Calculated properties

| formula | case | theory | shortest distance from the molecule's In to an inhibitor's H [Å] | height of the precursor's In above the undisturbed layer's top heavy atom [Å] | net Bader charge of the adsorbed molecule [e] |
|---|---|---|---|---|---|
| bare Mo(110) | trimethylindium adsorbed on a full inhibitor layer of butanethiol (bound by BuSH → C4H9S* + ½ H2; 5.9 per nm²), less one molecule per cell,, 1.54 nm² cell | r2SCAN+rVV10 | 3.09 | 2.3 | 0.01 |